{"formula": "tetragonal VAl3", "sg": "I4/mmm, No. 139", "case": "D0₂₂, uniaxial tension along [100], other stresses relaxed", "xc": "r²SCAN", "remark": "run without spin, though a magnetic state lies lower at the highest stress; past the first instability in r2SCAN", "lowest phonon frequency at 13.8% tensile strain (small-supercell wavevectors, translational modes excluded, negative if imaginary) [THz]": -0.86}
{"formula": "trigonal HfS2", "sg": "P-3m1, No. 164", "case": "1T polytype, pulled in tension in the [10-10] direction, other stresses relaxed", "xc": "r2SCAN+rVV10", "remark": "past the first instability in r2SCAN+rVV10", "lowest phonon frequency at 15% tensile strain (small-supercell wavevectors, translational modes excluded, negative if imaginary) [THz]": -1.32, "lowest phonon frequency at 17.5% tensile strain (small-supercell wavevectors, translational modes excluded, negative if imaginary) [THz]": -2.33, "lowest phonon frequency at 20% tensile strain (small-supercell wavevectors, translational modes excluded, negative if imaginary) [THz]": -3.14}
{"formula": "hexagonal Co", "sg": "P6_3/mmc, No. 194", "case": "(0001)[1-100] shear with a fixed superimposed hydrostatic pressure of 8 GPa, other stresses relaxed to their hydrostatic values, stress and strain in excess of the hydrostatic preload", "xc": "GGA-PBEsol", "frequency of the softest non-translational phonon mode in a small supercell under 8.8% shear strain (negative values denote imaginary modes) [THz]": 1.81}
{"formula": "hexagonal BN", "sg": "P6_3mc, No. 186", "case": "wurtzite, uniaxial tension along [2-1-10], all other stress components relaxed", "xc": "r²SCAN", "remark": "past the first instability in r2SCAN", "lowest phonon frequency at 17.5% tensile strain (small-supercell wavevectors, translational modes excluded, negative if imaginary) [THz]": 5.86}
{"formula": "hexagonal Si", "sg": "P6_3/mmc, No. 194", "case": "hexagonal-diamond structure, in tension along [2-1-10], other stresses relaxed", "xc": "r²SCAN", "lowest phonon frequency at 20% tensile strain (small-supercell wavevectors, translational modes excluded, negative if imaginary) [THz]": 2.40}
{"formula": "cubic AlAs", "sg": "F-43m, No. 216", "case": "shear plane (111), shear direction [-1-12], remaining stresses zero", "xc": "r²SCAN", "frequency of the softest non-translational phonon mode in a small supercell under 21% shear strain (negative values denote imaginary modes) [THz]": 2.09, "frequency of the softest non-translational phonon mode in a small supercell under 28% shear strain (negative values denote imaginary modes) [THz]": 1.34}
{"formula": "hexagonal TaSi2", "sg": "P6_222, No. 180", "case": "C40 structure, uniaxial tension along [0001], all other stress components relaxed", "xc": "r²SCAN", "lowest phonon frequency at 10% tensile strain (small-supercell wavevectors, translational modes excluded, negative if imaginary) [THz]": 2.85, "lowest phonon frequency at 15% tensile strain (small-supercell wavevectors, translational modes excluded, negative if imaginary) [THz]": 1.69}
{"formula": "TiB2", "sg": "P6/mmm", "case": "AlB2-type structure, in tension along [0001], other stresses relaxed", "xc": "r²SCAN", "remark": "past the first instability in r2SCAN", "lowest phonon frequency at 27.5% tensile strain (small-supercell wavevectors, translational modes excluded, negative if imaginary) [THz]": -3.47}
{"formula": "TiAl3", "sg": "I4/mmm", "case": "D022 structure, in shear on (001) along [110], other stresses relaxed", "xc": "r²SCAN", "frequency of the softest non-translational phonon mode in a small supercell under 14% shear strain (negative values denote imaginary modes) [THz]": 3.14, "frequency of the softest non-translational phonon mode in a small supercell under 17.5% shear strain (negative values denote imaginary modes) [THz]": 2.13}
{"formula": "CdTe", "sg": "F-43m", "case": "in hydrostatic tension", "xc": "r²SCAN", "remark": "past the first instability in r2SCAN", "minimum phonon frequency over q-points commensurate with a small supercell at an average linear strain of 12% (excluding acoustic modes at Γ, imaginary given as negative) [THz]": -0.54}
{"formula": "RuSi", "sg": "Pm-3m", "case": "in tension along [211], other stresses relaxed", "xc": "r²SCAN", "remark": "past the first instability in r2SCAN", "lowest phonon frequency at 7.5% tensile strain (small-supercell wavevectors, translational modes excluded, negative if imaginary) [THz]": -1.21, "lowest phonon frequency at 10% tensile strain (small-supercell wavevectors, translational modes excluded, negative if imaginary) [THz]": -2.99, "lowest phonon frequency at 15% tensile strain (small-supercell wavevectors, translational modes excluded, negative if imaginary) [THz]": -4.29}
{"formula": "CoAl", "sg": "Pm-3m", "case": "under a constant hydrostatic pressure of 4 GPa, in shear on (110) along [001], other stresses relaxed, stress and strain counted from the hydrostatic state", "xc": "r²SCAN", "remark": "run without spin, though a magnetic state lies lower at the highest stress", "frequency of the softest non-translational phonon mode in a small supercell under 24.5% shear strain (negative values denote imaginary modes) [THz]": 1.74}
{"formula": "hexagonal ZnO", "sg": "P6_3mc, No. 186", "case": "wurtzite, [2-1-10] tension under constant 2 GPa hydrostatic tensile stress, other stress components relaxed, stress and strain relative to the hydrostatic state", "xc": "r²SCAN", "lowest phonon frequency at 17.5% tensile strain (small-supercell wavevectors, translational modes excluded, negative if imaginary) [THz]": 2.06}
{"formula": "tetragonal NbAl3", "sg": "I4/mmm, No. 139", "case": "D0₂₂, uniaxial tension along [001], other stresses relaxed", "xc": "r²SCAN", "lowest phonon frequency at 12.5% tensile strain (small-supercell wavevectors, translational modes excluded, negative if imaginary) [THz]": 2.57, "lowest phonon frequency at 15% tensile strain (small-supercell wavevectors, translational modes excluded, negative if imaginary) [THz]": 1.47}
{"formula": "rhombohedral GeTe", "sg": "R3m, No. 160", "case": "polar rhombohedral structure, in biaxial tension in (11-20), equal strains in the plane, free along its normal", "xc": "r²SCAN", "minimum phonon frequency over q-points commensurate with a small supercell at a biaxial strain of 6% (excluding acoustic modes at Γ, imaginary given as negative) [THz]": 1.07}
{"formula": "tetragonal TaAl3", "sg": "I4/mmm, No. 139", "case": "D0₂₂, isotropic in-plane tension of (001), free to relax along the normal", "xc": "r²SCAN", "minimum phonon frequency over q-points commensurate with a small supercell at a biaxial strain of 12% (excluding acoustic modes at Γ, imaginary given as negative) [THz]": 1.39}